Simulation summary

Q: What does PBEsol give for InPO4 in I41/amd?
A: The m$_e$* is 0.34 m_0.

Q: What does r2SCAN give for Pb3STeSe in C2/m (remark: doubtful)?
A: The m$_e$* is 0.16 m_0.

Q: What does r2SCAN give for InBiSr$_2$S$_5$ in Cmc2$_1$?
A: The m$_e$* is 0.31 m_0.

Q: What does r2SCAN give for Bi$_2$GaScS$_6$ in Pm?
A: The m$_e$* is 0.46 m_0.

Task: estimate the mBEEF result for BiCaSrBr in R3m.
Answer: m$_e$* 0.23 m_0

Task: estimate the TPSS result for ordered ZnSe$_{0.5}$Te$_{0.5}$ in Pmn2$_1$.
Answer: m$_e$* 0.10 m_0

Q: What does r2SCAN+rVV10 give for MgPbBaO$_2$Br$_2$ in Cm?
A: The m$_e$* is 0.73 m_0.

Task: estimate the OFR2 result for Na2PbCdCl6 in R3.
Answer: m$_e$* 0.87 m_0

Q: What does MS-PBEl give for Sr$_2$BaBPO$_3$ in P6$_3$mc?
A: The m$_e$* is 2.12 m_0.

Task: estimate the PBEsol result for Ca2OTe in P4/nmm.
Answer: m$_e$* 0.33 m_0

Q: What does r2SCAN give for LiHfRhGe in F-43m?
A: The m$_e$* is 0.59 m_0.

Task: estimate the LDA result for Br$_4$ICl$_3$ in Imm2.
Answer: m$_e$* 1.03 m_0

Q: What does HSE06 give for TaGaBa$_2$O$_6$ in Fm-3m?
A: The m$_e$* is 1.11 m_0.

Q: What does r2SCAN give for CaSrBa$_2$Te$_4$ in I4/mmm (remark: doubtful)?
A: The m$_e$* is 0.38 m_0.

Q: What does BEEF-vdW give for SrLiSF in P4/nmm?
A: The m$_e$* is 0.60 m_0.

Task: estimate the r2SCAN+rVV10 result for Nb$_2$Pb$_3$O$_8$ in R-3m.
Answer: m$_e$* 1.41 m_0